Ce2TaWN6 (P2_1/c) by r2SCAN → mean Bader basin volume (Ce) 16.0 Å³, mean Bader basin volume (Ta) 9.5 Å³, mean Bader basin volume (W) 9.5 Å³, mean Bader basin volume (N) 12.2 Å³